Calculated properties

isolated neutral S–K diatomic system, lowest-lying state found, taken as positive with the positive pole at K; scalar-relativistic r2SCAN; permanent dipole moment (PDM) at R = 1 Å: 0.89 D; permanent dipole moment (PDM) at R = 1.1 Å: 1.18 D; permanent dipole moment (PDM) at R = 1.2 Å: 1.21 D; permanent dipole moment (PDM) at R = 1.3 Å: 0.99 D; permanent dipole moment (PDM) at R = 1.4 Å: -0.06 D; permanent dipole moment (PDM) at R = 1.5 Å: 0.76 D
the reaction NH* → H* + N* on Si/Ti-terminated C54-TiSi2(131) (axes a < b < c); harmonic transition-state theory on rev-vdW-DF2 (remark: this method missed its lab check on barriers); log10 of the rate constant of the forward reaction in s⁻¹ at 200 °C: -2.9; log10 of the rate constant of the forward reaction in s⁻¹ at 300 °C: -0.1; log10 of the rate constant of the forward reaction in s⁻¹ at 400 °C: 1.9; log10 k$_b$ (s⁻¹ per site, unit coverages) at 300 °C: 1.2
Cu atom dissolved interstitially in amorphous Si$_3$N$_4$, charge q = +1, E$_F$ − E$_{VBM}$ = E$_g$/2, mean of the per-cell minimum-energy sites; r2SCAN+rVV10 on r2SCAN geometries (remark: not checked against measurements; a learned potential made the glass; the guest binds to a flaw of the glass in some cells); heat of solution relative to bulk Cu: 1.06 eV; solution energy relative to a free copper atom: -3.07 eV
aluminum-doped tetragonal HfO$_2$ (space group P42/nmc) with Al on 6.25% of its cation sites and compensating vacancies on 1.56% of its O sites, -2% biaxial strain relative to the polar phase's (001) plane, lowest-energy orientation for this phase, one Hf$_{30}$Al$_2$O$_{63}$ SQS cell; LDA (remark: not checked against measurements; the tetragonal cell is distorted, and is tetragonal only on average); average high-frequency dielectric constant ε$_∞$: 5.04
one additional H atom incorporated in an amorphous Ta$_{36}$Si$_{14}$N$_{50}$ matrix, in one cell, at the most stable site, with nearby atoms Ta 1.83, Ta 1.90, N 2.24 Å away, without zero-point energy; PBEsol on rescaled r2SCAN geometries (remark: not checked against measurements; a learned potential made the glass); solution energy per atom at the most stable site relative to H$_2$ gas: -0.51 eV
4H-SiC (P63mc), interstitial C, net spin 2 μB at charge 0 and 1 μB at charge -1, in a metastable form at charge -1; HISS (remark: the spin is unsure; such barriers missed their lab check, and real ones can be far lower); classical electron capture barrier at charge 0 from the configuration coordinate diagram: 0.00 eV; nonradiative electron capture barrier in the Marcus approximation, charge state 0 before capture: 0.00 eV
Zn (P6$_3$/mmc), glide on (11-22) with slip vector 1/3[-1-123]; r2SCAN (remark: not checked against measurements); unstable stacking fault energy γ$_{usf}$ with in-plane relaxation also allowed: 531 mJ/m²; position of the unstable stacking fault as a fraction of the slip vector (normal and lateral relaxation): 0.78
AlH(CH$_3$)Cl/NiAl(110) with mixed Al/Ni termination; rev-vdW-DF2 (remark: this method missed its lab check on binding energies); free energy of adsorption with harmonic vibrational contributions at 200 °C and 10 Pa: -0.62 eV; free energy of adsorption with harmonic vibrational contributions at 300 °C and 10 Pa: -0.36 eV; free energy of adsorption with harmonic vibrational contributions at 400 °C and 10 Pa: -0.10 eV
tetragonal BaTiO$_3$, Zn at the Ba position; r2SCAN with HSE06 band edges + a polaron self-interaction correction (remark: the perfect host is probably unstable at 0 K; not converged with the cell's size; may be too deep; the host's gap is unsure; the carriers probably lie mostly on the host's atoms); donor level (+1/0) above E$_v$: 0.58 eV; donor ionization energy (+1/0): 2.73 eV
a-InGaZnO (In:Ga:Zn = 5:1:6), Zn atom (bonded to 4 O; 3.78 Å from the defect) at interstitial H (charge +1; as a hydroxyl; nearest metals Zn at 2.4 Å, Zn at 2.5 Å, In at 2.5 Å, Zn at 2.5 Å and Ga at 2.6 Å); r2SCAN (remark: not checked against measurements; a learned potential made the glass; without the cell's charged background, about 0.2 eV higher per unit of positive charge; with the core hole its sign may differ); Zn 1s binding energy shift in the initial-state approximation, relative to the Zn mean in the pristine film: 0.28 eV; defect-induced initial-state shift in the Zn 1s binding energy of the same atom: 0.05 eV
gas-phase reaction Ru(tmm)(CO)2 + SiH3NHSiH3 → RuH(N(SiH3)2)(tmm)(CO)2, second reactant: a molecular model of an imide bridge; surface modeled: silicon nitride; tmm: trimethylenemethane; PBE0-D3(BJ)//ωB97X-D3(BJ) (remark: not checked against measurements); ΔH‡(298 K) relative to separated reactants on the triplet surface: 207.4 kJ/mol
IrO$_2$ (P4$_2$/mnm), Al diffusing by the vacancy mechanism, replacing iridium, with an iridium-site vacancy as its partner; PBEsol on r2SCAN geometries (remark: not checked against measurements); E$_b$(solute–vacancy), with E$_b$ > 0 for attraction: -0.03 eV